Computed values

Compound; Symmetry; Functional; Result
MoRe2Tc3; P-62m, no. 189; r2SCAN meta-GGA; magnetic moment per atom 0.00 μB per atom
Zn2GaTe3I; Cm, no. 8; HSE06 hybrid DFT; computed electronic band gap 1.83 eV